First-principles data

compound & symmetry & system & theory & remark & result \\
\hline
uncoated GaN(10-10) substrate & - & ordered monolayer of the thiol C2H6S (R-SH → RS* + H*, R = ethyl, H* on a surface anion), grafting density 3.04 molecules/nm², 1 per simulation cell & rev-vdW-DF2 & this kind of calculation missed its lab check; such changes were mostly too negative & change in work function on coating (the step in the vacuum level, with no band bending) -0.34 eV \\
reaction TiCpCl3* + SiI3* → TiCpCl2* + SiClI3* on Si/Ti-terminated Ti5Si3(0001) & - & - & harmonic transition-state theory on RPBE//rev-vdW-DF2 & the program warned about an electronic state; the path may rise further; a much lower path may exist; only an estimate, as no saddle converged; further bonds break past the saddle & log10 of the forward rate constant in s⁻¹ (200 °C, per site at unit coverages) -7.1; log10 of the forward rate constant in s⁻¹ (300 °C, per site at unit coverages) -3.7; log10 of the forward rate constant in s⁻¹ (400 °C, per site at unit coverages) -1.2 \\
amorphous indium gallium oxide with an atomic In:Ga ratio of 3:1 & - & O atom (bonded to 3 In; 3.68 Å from the defect) at interstitial H (charge +1; as a hydroxyl; nearest metals Ga at 2.4 Å, In at 2.6 Å, In at 2.7 Å, In at 2.9 Å and In at 3.1 Å) & r2SCAN & not checked against measurements; a learned potential made the glass; without the cell's charged background, about 0.2 eV higher per unit of positive charge; with the core hole its sign may differ & initial-state O 1s binding-energy shift (relative to its element's mean in the defect-free film) -0.35 eV; initial-state O 1s binding-energy shift (relative to the same atom without the defect) 0.04 eV \\
the aqueous reaction HF + GeF3(NH2) → NH3 + GeF4 & - & undissociated molecules at 1 mol/L in pure water, no explicit solvent & ωB97M-V/SMD//B3LYP-D4 & checked against only a few measurements; the continuum hydrates HF too weakly & Gibbs energy of reaction at 25 °C 1.9 kJ/mol; electronic energy of reaction 2.4 kJ/mol \\
amorphous Ga-Zn oxide (Ga:Zn = 2:1) & - & O atom (of those within 4 Å) whose 1s level changes most at an O vacancy holding two H (charge 0) & LAK ΔSCF on r2SCAN geometries & not checked against measurements; a learned potential made the glass & core-level O 1s binding-energy shift (relative to its element's mean in the defect-free film, mean over 8 sites) 0.08 eV; core-level O 1s binding-energy shift (relative to its element's mean in the defect-free film, lowest of 8 sites) -0.43 eV; core-level O 1s binding-energy shift (relative to its element's mean in the defect-free film, highest of 8 sites) 0.50 eV; scatter (1σ) of the core-level O 1s binding-energy shift (over 8 sites) 0.32 eV \\
C-on-S substitutional defect in suspended monolayer 2H-MoS$_2$ subjected to 4% equibiaxial tension & - & - & HSE06 & not checked against measurements & formation energy when neutral (from graphite and α-S) 3.86 eV \\
gaseous GaMe2(hmds) & - & name: (bis(trimethylsilyl)amido)dimethylgallium & binary-encounter-Bethe (BEB) theory on Hartree-Fock orbitals with an ωB97M-V threshold & not checked against measurements & total electron-impact ionization cross section at 70 eV 33.9 Å²; total electron-impact ionization cross section at 100 eV 32.8 Å²; total electron-impact ionization cross section at 200 eV 25.9 Å²; total electron-impact ionization cross section at 500 eV 15.2 Å²; total electron-impact ionization cross section at 1000 eV 9.28 Å² \\
amorphous indium gallium zinc oxide with an atomic ratio of In:Ga:Zn = 1:3:6 & - & O atom (bonded to 2 In and 2 Zn at 1.95 to 2.27 Å), pristine structure from quench run 6 & r2SCAN with semicore states & such values missed their lab check; a learned potential made the glass & quadrupole coupling C_Q of ¹⁷O -2.51 MHz \\
amorphous indium gallium zinc oxide with an atomic ratio of In:Ga:Zn = 3:1:1 & - & O atom (bonded to 3 In and 1 Ga; 2.96 Å from the defect) at an O vacancy (charge 0; the missing O was bonded to 4 In; nearest metals In at 1.8 Å, In at 1.9 Å, In at 2.3 Å, In at 2.8 Å and Zn at 3.8 Å) & LAK on r2SCAN geometries & such values missed their lab check; a learned potential made the glass; the structure isn't a minimum in HSE06; includes a lasting rearrangement of the glass; the sign means little, as η is near 1 & quadrupole coupling C_Q of ¹⁷O -2.87 MHz \\
wurtzite ZnO & P6$_3$mc, #186 & zinc vacancy defect neighboring a copper-for-zinc substitution, μ$_{tot}$(q = 0) = 3 μB, μ$_{tot}$(q = -1) = 2 μB & r2SCAN + one-dimensional multiphonon theory with HSE06 coupling & near or past the s-wave limit, so it only shows fast capture; such values missed their lab check badly, and real capture can be far faster & direct multiphonon capture cross-section at 300 K (hole capture at charge -1) 1.8e-13 cm² \\
diamond-cubic Ge & Fd-3m & Nb on Ge's site, at the measured lattice, charge -1, spin 1, about Td symmetry, nucleus: Ge with 3 Ge at 2.44 Å and 1 Nb at 2.53 Å, 2.53 Å from the atom with the most spin, mean of 4 alike & HSE06 & the isotropic part lacks core polarization & isotropic ⁷³Ge hyperfine coupling a 17.4 MHz; axial ⁷³Ge hyperfine coupling b (A∥ = a + 2b) 0.44 MHz \\
amorphous gallium zinc oxide with an atomic Ga:Zn ratio of 1:5 & - & Zn atom (bonded to 5 O; 2.36 Å from the defect) at an O vacancy holding two H (charge +2; as one H on metal and a hydroxyl; the missing O was bonded to 4 Zn; nearest metals Zn at 1.9 Å, Zn at 1.9 Å, Zn at 2.3 Å, Zn at 2.9 Å and Zn at 3.1 Å) & HSE06 on r2SCAN geometries & such values missed their lab check; a learned potential made the glass & quadrupole coupling C_Q of ⁶⁷Zn -37.4 MHz \\
dissociation of adsorbed CH$_3$C(CH)O into adsorbed CH$_2$C(CH)O and H on the Al/Ru-terminated RuAl(110) surface & - & - & rev-vdW-DF2 & not checked against measurements & reaction energy (each species adsorbed separately) -0.03 eV \\
α-quartz SiO$_2$(0001) slab with geminal silanols at 9.7 per nm² & - & band of the bend of OH bonded to Si (mixed with the antisymmetric Si-O stretch of OH bonded to Si; 6 modes per cell) at the reacting site before the step O-H* + HfCl4 → O-HfCl3* + HCl, A$_{cell}$ = 1.4 nm² & rev-vdW-DF2 & not checked against measurements & infrared intensity (per cell, field normal to the surface) 36 km/mol \\
rutile SnO$_2$ & - & rhenium-for-tin substitution, lowest-energy configuration for each charge state & DD-r2SCAN & the supercell may bias an open shell's anisotropy; not checked against measurements & lowest principal value of the elastic dipole (positive if it expands the crystal) (charge +2, Fermi level at the valence band top) -10.3 eV; middle principal value of the elastic dipole (positive if it expands the crystal) (charge +2, Fermi level at the valence band top) -4.5 eV; highest principal value of the elastic dipole (positive if it expands the crystal) (charge +2, Fermi level at the valence band top) -4.0 eV \\
P & Cmce, #64 & black phosphorus structure, a < c < b, uniaxial tension along [001], other stresses relaxed & r2SCAN+rVV10 & - & strain energy (at 30% tensile strain) 197.9 meV/atom; strain energy (at 32.5% tensile strain) 220.8 meV/atom \\
Ge dangling bond (backed by two Si and one Ge) with added OH near the interface of SiO2 on relaxed Si0.75Ge0.25(001) & - & 0.9 Å deep in Si$_{0.75}$Ge$_{0.25}$, measured from interface 1 & HSE06 & one site in one model; the site was built around H, so may be tight; a lower structure may be missing; not checked against measurements & binding energy (positive if bound) relative to a free OH radical (charge 0 before and after) 3.86 eV; binding energy (positive if bound) relative to a free OH radical (Fermi level at the VBM of Si0.75Ge0.25) 3.86 eV; binding energy (positive if bound) relative to a free OH radical (Fermi level at mid-gap of Si0.75Ge0.25) 3.84 eV; binding energy (positive if bound) relative to a free OH radical (Fermi level at the CBM of Si0.75Ge0.25) 3.34 eV \\
the reaction Si3H8* → SiH3SiHSiH3* + H* on Ni/Si-terminated NiSi(111) precovered with 1.3 iPr-amd per nm² & - & 1.54 nm² cell, iPr-amd: N,N'-diisopropylacetamidinate & harmonic transition-state theory on r2SCAN+rVV10//rev-vdW-DF2 & the same calculation in rev-vdW-DF2 missed its lab check on clean surfaces' barriers; an adsorbed state may be short-lived; a lower path, on which other bonds change too, may exist & log10 of the backward rate constant in s⁻¹ (300 °C, per site at unit coverages) -3.1 \\
neutral aqueous hydrolysis of Cd(OH)(H$_2$O)$_2$–SH (a cluster mimicking CdS) at the Cd–S bond & - & pure-water hydrolysis, 3 explicit water molecules added & ωB97M-V/SMD//B3LYP-D4 & this method missed its lab check; the metal has fewer neighbors than in many solids, so may react far more easily than its film; the metal may hold too few waters; ωB97M-V's barriers on metals are below measured ones & gas-phase electronic part of the Gibbs energy barrier at 25 °C 110.8 kJ/mol; continuum solvation part of the Gibbs energy barrier at 25 °C -39.0 kJ/mol; zero-point part of the Gibbs energy barrier at 25 °C -7.1 kJ/mol; thermal enthalpy part of the Gibbs energy barrier at 25 °C 0.0 kJ/mol; entropic (-TΔS) part of the Gibbs energy barrier at 25 °C -1.3 kJ/mol \\
antipolar orthorhombic Pbca Hf$_{0.5}$Zr$_{0.5}$O$_2$ with an uncompensated oxygen-vacancy concentration of 1.56% of O sites & - & Hf$_{16}$Zr$_{16}$O$_{63}$ SQS supercell, one configuration, matched to the polar phase's (111) plane at 0% biaxial strain, own lowest-energy orientation & HSE06 on r2SCAN+rVV10 geometries & not checked against measurements & energy relative to the polar Pca21 film -11.8 meV per formula unit \\
ScPtGa & Pnma, #62 & - & RPBE + Boltzmann transport & the same calculation in r2SCAN missed its lab check & phonon-limited resistivity at 673 K (along a) 53.9 μΩ cm; phonon-limited resistivity at 673 K (along b) 68.8 μΩ cm; phonon-limited resistivity at 673 K (along c) 108 μΩ cm; phonon-limited resistivity at 673 K (averaged over directions) 70.9 μΩ cm \\
hydroxylated (-111) surface of monoclinic ZrO$_2$ with 4.5 bridging OH groups per nm² & - & surface Zr atom (bonded to 8 O; 1.9 Å below the adsorbate-free surface's top heavy atom) beside intact adsorbed BF3, surface coverage 0.75 nm⁻² & r2SCAN+rVV10 & a bond of the surface opens & shortest bond length Zr-O 2.07 Å; longest bond length Zr-O 2.34 Å \\
the reactant complex of the gas-phase insertion MoI4 + SiCl2 → Mo(SiCl2I)I3 & - & triplet & ωB97X-D3(BJ) & - & entropy at 298 K and 1 bar relative to the separated reactants -172.4 J/(mol K); Mo-Cl distance (additional bond between the two reactants) 2.57 Å; Mo-Cl Mayer bond order (additional bond between the two reactants) 0.49; total Hirshfeld charge on the first reactant's atoms -0.04 e; net spin population on the first reactant's atoms 1.94 \\
w-AlN & - & aluminum vacancy defect neighboring a silicon-for-aluminum substitution, charge -1, spin 1/2, about C1 symmetry, nucleus: N with 4 Al at 1.88 to 1.90 Å, 2.9 Å from the atom with the most spin & r2SCAN on HSE06 geometries & - & quadrupole coupling eQVzz/h of ¹⁴N -0.06 MHz; net spin on the atom (in its Voronoi cell) 0.033 electrons \\
reaction H$_2$O$_2$* + O* → OOH* + OH* on Mo(110) precovered with 10.7 O per nm² & - & lateral cell area: 1.12 nm² & optB88-vdW//rev-vdW-DF2 & the same calculation in rev-vdW-DF2 missed its lab check on clean surfaces' barriers; the layer has a lower arrangement that the search missed; the layer rearranges into a higher form than its reference, and a lower one may exist; only an estimate, as no saddle converged; the clean surface's value is doubtful & energy of the transition state less that on the clean surface, both relative to the gas 0.67 eV \\
monoclinic HfO$_2$ & - & titanium-for-hafnium substitution neighboring a sulfur-for-oxygen substitution, charge +4, at a 3-fold site of O, C1 symmetry, local vibrational mode: the 2nd highest of 2, mainly a stretch of O-S & PBEsol at r2SCAN's lattice & its lab check passed, but had no case like this; may lie within the host's longitudinal optical band & harmonic wavenumber 839 cm-1 \\
Si$_2$N$_2$O & Cmc2$_1$, #36 & interstitial arsenic (As$_{\mathrm{i}}$) diffusion, path: the lowest for long-range travel along one line, charge +1 & HSE06 & a change of spin could lower the barrier; a rival form or path lies close; not checked against measurements & migration volume (positive if pressure raises the barrier) -0.2 Å³; slope of the migration barrier with tensile biaxial strain in the (001) plane -52 meV/%; slope of the migration barrier with tensile strain under uniaxial stress along [100] -44 meV/% \\
decomposition of SiCl$_4$* to SiCl$_3$* + Cl* over silicon-terminated Mo$_3$Si(110) with preadsorbed iodine (5.9 atoms/nm²) & - & lateral cell area: 1.35 nm² & harmonic transition-state theory on r2SCAN+rVV10//rev-vdW-DF2 & the same calculation in rev-vdW-DF2 missed its lab check on clean surfaces' barriers; the layer rearranges into a higher form than its reference, and a lower one may exist; DFT didn't follow the whole path; may be too fast, as any rise to the separated fragments isn't counted & log10 of the forward rate constant in s⁻¹ (200 °C) -19.2; log10 of the forward rate constant in s⁻¹ (300 °C) -13.9; log10 of the forward rate constant in s⁻¹ (400 °C) -10.1; log10 of the reaction probability per collision from the gas (300 °C, if the layer doesn't block it) -26.9 \\
zircon-type HfSiO$_4$ & - & nickel-for-hafnium substitution, charge -2, spin 1, about C2v symmetry, nucleus: Si with 4 O at 1.61 to 1.64 Å, 3.45 Å from the atom with the most spin, mean of 2 alike & r2SCAN on HSE06 geometries & - & net spin on the atom (in its Voronoi cell) 0.002 electrons \\
reaction Co(acac)2* → Co(acac)* + acac* on Si-terminated CoSi2(111) precovered with 8.1 H per nm² & - & 1.49 nm² cell, acac: acetylacetonate & r2SCAN+rVV10//rev-vdW-DF2 & the same calculation in rev-vdW-DF2 missed its lab check on clean surfaces' barriers; the layer has a lower arrangement that the search missed; DFT didn't follow the whole path; may be bound too weakly, as this method favours another spin & activation barrier from the adsorbed reactant 0.52 eV; energy of the transition state relative to the gas-phase reactant -1.25 eV; energy of the transition state less that on the clean surface, both relative to the gas 0.39 eV \\
HCl-modified H:Si(100)-(2×1) (3.4 added HCl/nm², originally one H per dimer atom) & - & recoil ejection of Cl from the surface, kick along the outward normal to the Cl atom, which has 1 Cl-Si bond to the surface and is outermost, 1.18 nm² cell at 0 K, one trajectory after a recoil of 4.685 eV, the departing fragment being the kicked atoms with any ligands that hung on them, less any that have broken away & r2SCAN molecular dynamics & - & rise of the departing fragment (at 10.31 fs) 0.51 Å; rise of the departing fragment (at 22.53 fs) 1.04 Å; rise of the departing fragment (at 37.93 fs) 1.56 Å; rise of the departing fragment (at 59.93 fs) 2.00 Å; rise of the departing fragment (at 136.93 fs) 2.50 Å \\
a Si vacancy near the interface of pseudomorphic Ge on Si(001) & - & 4.8 Å into the Si from interface 1, at a site bonded to 4 Si & HSE06 & one site in one model & net spin moment (charge state -2) 0.00 μB; shortest distance across the vacancy, Si-Si (charge state -2) 2.62 Å \\